{"formula": "rubidium sodium palladium hydride Rb4Na2Pd3H6", "sg": "C2/m, no. 12", "xc": "HSE06", "computed VBM–CBM gap [eV]": 1.05}